DFT results

| Compound | System | Functional | Remark | Shortest bond length Ni-Si [Å] | Longest bond length Ni-Si [Å] | Bond length Ni-Mo (to the adsorbate) [Å] |
|---|---|---|---|---|---|---|
| NiSi(010) (clean surface, Pnma indexing, b = shortest axis) | surface Ni atom (bonded to 6 Si, and to Mo of the adsorbate; 1.3 Å below the adsorbate-free surface's top heavy atom) beside intact adsorbed MoO2Cl2, coverage 0.89 per nm² | r2SCAN+rVV10 | the thin slab distorts; the surface is metastable, as it has a lower form | 2.29 | 2.53 | 2.95 |